formula  symmetry  case  theory  remark  lowest optical phonon at the zone centre (negative if imaginary) [cm⁻¹]
zinc-blende CdSe  F-43m  +3% uniaxial strain along [110], other dimensions held  SevenNet-l3i5 (machine-learned potential)  -  151.7
B1 Ga4 Sb5  R3m  lattice fixed to that of Al4BSb5  SevenNet-0 (machine-learned potential)  -  27.61
Ba2 Mn1 O6 Ti1  Fm-3m  -  HSE  not the ground state  -186.4
TaCo2In  Fm-3m  on the lattice of TaRu2In  MACE-MPA-0 (machine-learned potential)  -  117.0